Calculated properties

KNa2CuBr4 (Cmcm) by r²SCAN+rVV10 → E_f -1.46 eV atom⁻¹